{"compound": "PN2Cl5", "space_group": "P1", "method": "PET-MAD-S 1.6+D3(BJ) (machine-learned potential)", "softest optical mode frequency at q = 0 (negative if unstable) [cm^-1]": 38.66}
{"compound": "CTe2", "space_group": "R-3c", "system": "at 1 GPa", "method": "HSE06+D3", "lattice parameter along the a axis [Å]": 12.79, "unit-cell parameter c [Å]": 16.51, "calculated density [g/cm^3]": 4.550, "mean nearest-neighbour distance [Å]": 1.895, "average distance from the Te site to the atoms in its nearest-neighbour shell [Å]": 1.895}
{"compound": "TiMo2CrN4 (titanium molybdenum chromium nitride)", "space_group": "P3m1, trigonal", "method": "DFT-r2SCAN", "density of states N(E) averaged over approximately E_F ± 0.2 eV [states/eV per atom]": 0.458}
{"compound": "Zr3VMoC5", "space_group": "Cm", "method": "DFT-r2SCAN", "mean Zr-site bond distance (CN = 6) [Å]": 2.288}
{"compound": "Nb3W4Mo", "space_group": "P4/mmm", "system": "-3% uniaxial strain along [110]", "method": "DFT-r2SCAN", "589 nm reflectivity [%]": 57.36, "refractive index at 193 nm": 1.151, "optical constant k at λ = 193 nm": 3.417}
{"compound": "Ba2TlPCl2", "space_group": "P-6m2, hexagonal", "system": "+4.5% biaxial (0001) strain at constant perpendicular cell length", "method": "DFT-PBEsol", "remark": "doubtful", "hole effective mass (harmonic mean over directions) [m_e]": 5.897}
{"compound": "CaAuBi", "space_group": "P63/mmc", "method": "DFT-PBEsol", "formation energy per atom [eV atom⁻¹]": -0.66}
{"compound": "MgPb2SSe2", "space_group": "Cmc21", "system": "on the lattice of MgCd2SSe2", "method": "DFT-r2SCAN", "computed VBM–CBM gap [eV]": 0.19}
{"compound": "CaMgPd2Si2 (calcium magnesium palladium silicide)", "space_group": "P-3m1, trigonal", "method": "vdW-DF-C09", "remark": "doubtful: it includes the strain energy of another functional's geometry", "formation energy per atom [eV atom⁻¹]": -0.70}
{"compound": "ilmenite-type zinc metagermanate", "method": "DFT-PBEsol", "hole effective mass (harmonic mean over directions) [m_e]": 2.031}
{"compound": "OsF2I2", "space_group": "Cmmm, orthorhombic", "method": "DFT-r2SCAN", "magnetic moment [μ_B/atom]": 0.00}
{"compound": "intermetallic V2MnPd9", "space_group": "P4/mmm, tetragonal", "method": "DFT (LDA)", "density of states N(E) averaged over approximately E_F ± 0.4 eV [states/eV per atom]": 0.949, "spin polarization P close to the Fermi level [%]": 39.65, "largest single-site spin moment (m_max) [μ_B]": 3.822}
{"compound": "Li2CdTe2 (lithium cadmium telluride)", "space_group": "P21/m, monoclinic", "method": "DFT-r2SCAN", "calculated density [g/cm^3]": 4.606, "mean nearest-neighbour distance [Å]": 2.844, "lattice parameter along the a axis [Å]": 4.522, "unit cell dimension b [Å]": 4.499, "unit-cell parameter c [Å]": 13.53, "lattice parameter β (conventional cell) [deg]": 91.90}
{"compound": "intermetallic Ti3Ru2Ga3", "space_group": "P-62m, hexagonal", "method": "DFT-r2SCAN", "cell volume per atom [Å³ per atom]": 15.6}
{"compound": "ordered Ga0.2Al0.8Sb", "space_group": "I-4m2, tetragonal", "method": "MACE-MPA-0 (machine-learned potential)", "formation energy per atom [eV atom⁻¹]": -0.17}
{"compound": "Y2SbTe", "space_group": "R-3m, rhombohedral", "method": "DFT-r2SCAN", "lattice parameter along the a axis [Å]": 4.378, "unit-cell parameter c [Å]": 21.50, "calculated density [g/cm^3]": 5.964, "mean nearest-neighbour distance [Å]": 3.073}
{"compound": "C12H14Cl4N4O2Pt", "space_group": "P-1, triclinic", "system": "under 3 GPa pressure", "method": "r²SCAN+D3(BJ)", "electron band mass [m_e]": 2.78}
{"compound": "intermetallic WTi5Al2", "space_group": "P-4m2, tetragonal", "method": "DFT-PBEsol", "formation energy per atom [eV atom⁻¹]": -0.20}
{"compound": "intermetallic VAg3", "space_group": "Pm-3m, cubic", "method": "WC", "cell volume per atom [Å³ per atom]": 16.8}
{"compound": "ordered Ta0.75Nb0.25Al3", "space_group": "Im-3m, cubic", "method": "DFT-HSE06", "density of states N(E) averaged over approximately E_F ± 0.4 eV [states/eV per atom]": 0.415}
{"compound": "LiIBr2", "space_group": "R-3m, rhombohedral", "method": "DFT-PBEsol", "electron band mass [m_e]": 0.33}
{"compound": "C6N4", "space_group": "P21/c", "method": "rev-vdW-DF2", "electron band mass [m_e]": 1.46}
{"compound": "RbKAuP (rubidium potassium gold phosphide)", "space_group": "P21/m, monoclinic", "method": "DFT-r2SCAN", "formation energy per atom [eV atom⁻¹]": -0.58}
{"compound": "In4N2PAs", "space_group": "Pmm2, orthorhombic", "system": "under 4.5 GPa pressure", "method": "rMS-RPBEl", "cell volume per atom [Å³ per atom]": 20.2}
{"compound": "SnPb2TeO4Br2", "space_group": "Amm2, orthorhombic", "system": "biaxial ε_∥ = -2.4%, (100) plane", "method": "DFT-HSE06", "computed VBM–CBM gap [eV]": 2.16}
{"compound": "intermetallic FePt3Ni2", "space_group": "P1, triclinic", "system": "P1 ordering", "method": "DFT-r2SCAN", "density of states N(E) averaged over approximately E_F ± 0.4 eV [states/eV per atom]": 0.760, "spin polarization P close to the Fermi level [%]": -55.33, "largest single-site spin moment (m_max) [μ_B]": 3.396, "ΔE relative to the C2/m configuration [meV/atom]": -18.10}
{"compound": "CaGaAlSe3Te", "space_group": "P1, triclinic", "method": "DFT-PBEsol", "electron band mass [m_e]": 0.30}
{"compound": "ZnMn2CrO6 (zinc manganese chromium oxide)", "space_group": "R3, rhombohedral", "system": "biaxial ε_∥ = -0.75%, (0001) plane", "method": "DFT-r2SCAN", "cell volume per atom [Å³ per atom]": 9.7}
{"compound": "Ag2O", "space_group": "Fd-3m", "experiment": "Ag2O (Pn-3m): band gap = 1.4 eV (direct, approximate)", "method": "DD-r²SCANH", "computed VBM–CBM gap [eV]": 3.97}
{"compound": "BaSr2Ag3O6 (barium strontium silver oxide)", "space_group": "C2/m, monoclinic", "method": "DFT (LDA)", "formation energy per atom [eV atom⁻¹]": -1.93}
{"compound": "Sb3InTe6", "space_group": "R-3m, rhombohedral", "system": "R-3m chemical order, 0% hetero-pairs", "method": "rev-vdW-DF2", "cell volume per atom [Å³ per atom]": 32.1}
{"compound": "Ca2TaO4", "space_group": "I4/mmm", "method": "DFT-PBEsol", "density of states N(E) averaged over approximately E_F ± 0.2 eV [states/eV per atom]": 0.343}